First-principles data

Q: What does r2SCAN+U give for Sr₂CuRh₃O₈ (#8)?
A: The Cu–O nearest-neighbor distance is 1.91 Å, the Rh–O nearest-neighbor distance is 1.99 Å and the Sr–O nearest-neighbor distance is 2.34 Å.

Task: estimate the DFT (r2SCAN) result for EuNH (#62).
Answer: N–H nearest-neighbor distance 1.04 Å and Eu–N nearest-neighbor distance 2.50 Å

Task: estimate the DFT (r2SCAN) result for Sc₃RuPt₂Ge₃ (#38).
Answer: Ru–Ge nearest-neighbor distance 2.50 Å, Pt–Ge nearest-neighbor distance 2.56 Å and Sc–Ge nearest-neighbor distance 2.77 Å

Task: estimate the DFT (r2SCAN) result for BaPdAg (#12).
Answer: Pd–Ag nearest-neighbor distance 2.76 Å and Ba–Pd nearest-neighbor distance 3.06 Å